First-principles data

[PET-MAD-S 1.6 (machine-learned potential)] intermetallic Nb6InSn in Pm-3, No. 200: volume = 18.8 Å³/atom
[r2SCAN+rVV10] intermetallic LiPd2Cu9 in P-3m1, No. 164: volume = 12.0 Å³/atom
[HSEsol] BNbO4 in I-4, on the lattice of BVO4 (remark: without LO-TO splitting): highest zone-center phonon frequency = 1095 cm-1
[HSE] Cd4Zn2Se2Te3S in P1, +1% biaxial strain in the (100) plane: lowest optical phonon at the zone centre (negative if imaginary) = 37.86 cm⁻¹